{"compound": "bare Ru(0001)", "system": "reaction Ru(EtCp)2 → C14H17Ru* + H* (by C-H scission; Ru(EtCp)2 = bis(ethylcyclopentadienyl)ruthenium) at a full inhibitor layer of (dimethylamino)trimethylsilane (bound by SiMe3(NMe2) → SiC5H14N* + ½ H2; 1.9 per nm²), less one molecule per cell,, 1.57 nm² cell", "method": "rev-vdW-DF2//r2SCAN+rVV10", "remark": "not checked against measurements", "final-state energy with products adsorbed, relative to reactants at infinite separation [eV]": -0.99}
{"compound": "the reaction SiBr(CH3)3* → SiBr(CH3)2* + CH3* on Mo(110)", "method": "r2SCAN+rVV10//rev-vdW-DF2", "remark": "not checked against measurements", "surface reaction energy ΔE, each adsorbate in its own cell [eV]": 0.84}